DFT results

## VZnInF6 (P312, No. 149), FM
DFT-HSE06 results
net magnetization: 0.22 μB/atom

## Mn2Rb3CsSb4 (Amm2, No. 38)
DFT-HSE06 results
net magnetization: 0.80 μB/atom

## U3O8 (Cmmm), +2.25% biaxial strain in the (010) plane, other dimensions held
HISS results
net magnetization: 0.18 μB/atom

## TiWMoCo5 (Amm2)
DFT-PBEsol results
net magnetization: 0.07 μB/atom

## LiZrCoSi (F-43m), on the lattice of LiZrIrSi
DFT-PBEsol results
net magnetization: 0.00 μB/atom

## half-Heusler MnNiSb (F-43m, No. 216), biaxially strained by +2.25% in the (001) plane
DFT (LDA) results
net magnetization: 1.33 μB/atom
observed: unstrained MnNiSb (C1b, F-43m): saturation moment per atom 1.28 μB

## Cr4SiN3 (P6_3/mmc, No. 194), lattice fixed to that of Cr4AlN3
DFT-PBEsol results
net magnetization: 0.81 μB/atom

## Al3Mn (P4_2/mnm, No. 136), biaxially strained by +1.6% in the (001) plane
DFT-r2SCAN results
net magnetization: 0.25 μB/atom